ωB97X-D3(BJ) gives gaseous AsMe2(NEtMe) (name: (ethylmethylamino)dimethylarsine) a net Hirshfeld charge on the As atom of 0.22 e, a least positive Hirshfeld charge on one methyl ligand of -0.06 e, a most positive sum of stockholder (Hirshfeld) atomic charges over one methyl ligand of -0.05 e and a net charge on the NEtMe moiety from Hirshfeld population analysis of -0.11 e.
ωB97X-D3(BJ) predicts that gaseous AsMe2(NiPr2) (name: (diisopropylamino)dimethylarsine) has a net Hirshfeld charge on the As atom of 0.23 e, a Hirshfeld charge per methyl ligand of -0.06 e and a Hirshfeld group charge of the N(i-Pr)₂ ligand of -0.11 e.